Simulation summary

- aluminum (111) (clean starting surface, added chlorine coverage 4.8 nm⁻²), recoil ejection of AlCl from the surface, kick along the outward normal to the group fragment of 1 Al and 1 Cl as a whole with ligands that it shared with its neighbours, which has 9 Al-Al and 1 Cl-Al bonds to the surface and whose Al lies 5.60 Å below the highest atom, 0.83 nm² cell at 0 K, one trajectory after a recoil of 5.005 eV, the departing fragment being the kicked atoms with any ligands that hung on them, less any that have broken away: r²SCAN molecular dynamics Δz(t = 14.52 fs) of the outgoing fragment 0.56 angstrom, Δz(t = 29.34 fs) of the outgoing fragment 1.07 angstrom, Δz(t = 45.73 fs) of the outgoing fragment 1.54 angstrom, Δz(t = 70.41 fs) of the outgoing fragment 2.03 angstrom, Δz(t = 107.65 fs) of the outgoing fragment 2.52 angstrom, Δz(t = 205.04 fs) of the outgoing fragment 3.02 angstrom
- monoclinic HfO2(-111) with a hydroxylated surface of 2.3 μ1-OH and 2.3 bridging OH per nm², in which 3.1 OH per nm² were replaced by F, recoil ejection of HfF from the surface, Hf at z_top − 2.66 Å (z_top = highest atom), HfF kicked as one unit along the outward normal with its shared ligands, bonded to the surface via 6 Hf-O and 1 F-Hf, A = 1.31 nm², T = 0 K, 22.49 eV recoil, single trajectory, fragment = kicked atoms + ligands that went with them − any that came off: r²SCAN molecular dynamics (remark: may be off, as the trajectory didn't conserve energy well) Δz(t = 11.8 fs) of the outgoing fragment 0.54 angstrom, Δz(t = 23.8 fs) of the outgoing fragment 1.06 angstrom, Δz(t = 35.8 fs) of the outgoing fragment 1.53 angstrom, Δz(t = 49.3 fs) of the outgoing fragment 2.01 angstrom, Δz(t = 65.8 fs) of the outgoing fragment 2.54 angstrom, Δz(t = 82.3 fs) of the outgoing fragment 3.04 angstrom